Computed values

At the r2SCAN level, Sb(PO4)(OH) (P-1, #2) shows an energy of formation of -1.75 eV/atom.